Q: What does r2SCAN meta-GGA give for CrTiSiC3 (P3m1, #156) (at the lattice parameters of WTiSiC3)?
A: The density of states within about 0.2 eV of the Fermi level is 0.163 states/eV per atom, the spin polarisation near the Fermi level is 99.67 % and the largest spin moment on one atom is 1.971 μB.

Q: What does PBEsol+DMFT give for LaRh2Si2N (I4/mmm, #139) (+1.5% (100) biaxial strain)?
A: The largest lasting moment of a d shell in the paramagnet is 0.000 μB, the largest instantaneous moment of a d shell is 1.160 μB and the mass enhancement of the quasiparticles is 1.035.

Task: estimate the DFT (PBEsol) result for Ti3HfC2N2 (Cmmm).
Answer: bulk modulus 275 GPa

Q: What does rVV10 give for TiSn2S4Se2 (P-3m1, #164)?
A: The lowest optical phonon at the zone centre (negative if imaginary) is -94.83 cm⁻¹.

Q: What does HSE06 hybrid DFT give for GaAlN2 (R3m) (-0.5% uniaxial strain along [11-20])?
A: The calculated band gap is 4.0 eV.

Task: estimate the DFT (PBEsol) result for GaAl3As4 (P-43m, #215) (-3% (001) biaxial strain).
Answer: lowest optical phonon at the zone centre (negative if imaginary) 72.45 cm⁻¹, mean lattice thermal conductivity at 300 K 39.93 W/(m K), lattice thermal conductivity across the c axis at 300 K 38.56 W/(m K), lattice thermal conductivity along the c axis at 300 K 42.65 W/(m K) and mean lattice thermal conductivity at 300 K with a single isotope of each element 40.31 W/(m K)

Task: estimate the DFT (PBEsol) result for LaLuP2 (R-3m, #166).
Answer: volume 23 Å³/atom

Task: estimate the LDA (VWN)+SOC result for MgLa2Zn (Fm-3m, #225).
Answer: density of states within about 0.2 eV of the Fermi level 0.959 states/eV per atom and mean Fermi velocity 3.718 10⁵ m/s

Task: estimate the PBEsol+D3(BJ) result for CsLiCu2Br4 (I222, #23) (-1% [100] uniaxial strain).
Answer: calculated band gap 2.2 eV

Q: What does r2SCAN+rVV10 give for InAlGa2O6 (Cm)?
A: The mean electron mass is 0.28 m_e.

Q: What does WC give for Ti2NbIn (P4/mmm, #123)?
A: The volume is 18 Å³/atom.

Task: estimate the r2SCAN meta-GGA result for YIrH6 (R-3m, #166).
Answer: density 7.134 g/cm³, mean distance to the nearest neighbour 1.746 Å, lattice constant a 4.450 Å, lattice constant c 11.69 Å and mean distance from the Ir site to its 6 nearest neighbours 1.645 Å

Q: What does HSE06 hybrid DFT give for TiRhAl5 (P4/mmm, #123)?
A: The lowest optical phonon at the zone centre (negative if imaginary) is 162.9 cm⁻¹.

Task: estimate the DFT-LDA result for Mo2SSe2Te (P3m1, #156).
Answer: volume 20 Å³/atom

Task: estimate the PET-OMAD-S (machine-learned potential) result for PtAl7 (P-1, #2).
Answer: bulk modulus 100 GPa

Q: What does r2SCAN meta-GGA give for PbZn3TeSe3 (Pm, #6)?
A: The energy of formation is -0.6 eV/atom.